Calculated properties

Formula & Symmetry & System & Functional & Average volume per atom [Å3/atom] \\
\hline
TaNBr & P-3m1, trigonal & +3% equibiaxial strain in (0001) & PBE+D3(BJ) & 18.1 \\
Fe2CoNi & P4/mmm & - & SevenNet-0 (machine-learned potential) & 11.5 \\